{"formula": "ReCoNi2", "sg": "Pmmn", "case": "no spin", "xc": "DFT (r2SCAN)", "bulk modulus B0 [GPa]": 295}
{"formula": "copper iron chromium oxide (Cu2FeCrO4)", "sg": "R-3m, #166", "xc": "r²SCAN+U", "bulk modulus B0 [GPa]": 169}
{"formula": "BaPt3Ga4", "sg": "P4/mmm", "case": "no spin", "xc": "DFT (r2SCAN)", "bulk modulus B0 [GPa]": 91}
{"formula": "Zr2V4N3", "sg": "P-421m", "xc": "DFT (PBE)", "bulk modulus B0 [GPa]": 224}
{"formula": "platinum titanium oxide (Pt2TiO6)", "sg": "P42/mnm, #136", "case": "non-spin-polarized", "xc": "r²SCAN+U", "bulk modulus B0 [GPa]": 256}
{"formula": "spinel Tm2MgS4", "xc": "DFT (PBE)", "bulk modulus B0 [GPa]": 65}
{"formula": "rubidium thallium lead sulfide (RbTl3PbS3)", "sg": "P21/m, #11", "xc": "r²SCAN+rVV10", "bulk modulus B0 [GPa]": 22}
{"formula": "Tb-Ni-Ga compound TbNiGa", "sg": "Pnma, #62", "xc": "DFT (PBE)", "bulk modulus B0 [GPa]": 91}